ZnV2O4 (I41/amd), sodium on the vanadium site (Na_V), 1 in 8 by HSE12 (remark: not the ground state) => density of states N(E) averaged over approximately EF ± 0.4 eV 0.000 states/eV per atom, net spin magnetisation per cell 12 Bohr magnetons, max. atomic spin moment ms 1.638 Bohr magnetons